{"formula": "beta-trisilicon tetranitride", "case": "C atom occupying a Si lattice site, N↑ − N↓ equivalent to 1 μB at q = +1 and 0 μB at q = 0", "xc": "r²SCAN", "remark": "one vibration describes it poorly; one charge would lose its carrier to a band; such values missed their lab check", "effective phonon energy (charge +1, along the +1/0 configuration coordinate) [meV]": 39, "Huang Rhys factor (charge 0, from the geometry of charge +1)": 20, "effective phonon energy (charge 0, along the +1/0 configuration coordinate) [meV]": 69, "emission width at 0 K (electron capture at charge +1) [eV]": 0.45}